{"formula": "otherwise H-covered Si(001)-2×1", "case": "band of the Si-Si stretch of SiH3 bonded to Si (mixed with the motion of the slab's own bonds; 2 modes per cell) at the reacting site after the step Si2H6(g) → SiH3* + SiH3* (at the two atoms of one dimer (bare Si and bare Si)), 2.4 nm² cell", "xc": "DFT (PBEsol)", "remark": "not checked against measurements; the product may have lower forms", "IR intensity per cell with the field normal to the surface [km/mol]": 0.1}